First-principles data

initially bare Si(100), with buckled dimers (p(2×2)), after adsorbing 0.8 HBr per nm², removal of one surface atom as SiBr(g), 1.18 nm² cell | r2SCAN+rVV10 (remark: not checked against measurements; an upper bound) | energy of removal at the most favourable site found, using surface ligands where any are needed: 6.26 eV